Computed values

compound; symmetry; functional; mean Bader charge (Y) [e]; mean Bader charge (Ir) [e]; mean Bader charge (Cu) [e]
Y2IrCu2; C2/c; r2SCAN; 1.62; -2.01; -0.61